Co2VTaSi2 (Pmc21); r²SCAN; density ρ: 9.04 g/cm³; energy relative to the most stable decomposition products: 13 meV/atom; cohesive energy (E_coh): 5.84 eV/atom; density of states at the Fermi level: 0.24 per eV per atom
CuAlF5 (C2/c); r²SCAN+U; density ρ: 3.91 g/cm³; energy relative to the most stable decomposition products: 25 meV/atom
ZrDy16CaSe9S18 (P1); r²SCAN; density ρ: 5.48 g/cm³
CaC5 (Cmmm); r²SCAN; density ρ: 2.67 g/cm³; energy relative to the most stable decomposition products: 97 meV/atom; cohesive energy (E_coh): 6.71 eV/atom; density of states at the Fermi level: 0.25 per eV per atom